Calculated properties

Al2PdPtBa (Cmme, #67), (110) surface, 8.9 Å thick layer / r²SCAN / electron work function 3.2 eV
ZnCoSrP (P4/nmm, #129), (101) surface, 3.5 Å thick layer / HSE06 (remark: doubtful) / electron work function 4.0 eV